PtCo₂Fe, (100) slab, about 7 Å thick, with Ru for the outermost Fe / r2SCAN / total magnetic moment per atom: 1.67 μ_B/atom
FrK2H3 (P-3m1) / PBEsol / computed lowest direct band-gap energy E_dir: 2.135 eV
RhZr₆As₂ (P31m), v_Zr (q = 0) (13-fold site), 27-atom cell, from the pure elements / PET-OMat-S (machine-learned potential) / energy of formation: 2.64 eV
WVNbTa (F-43m) / PBEsol / enthalpy of formation: -0.01 eV per atom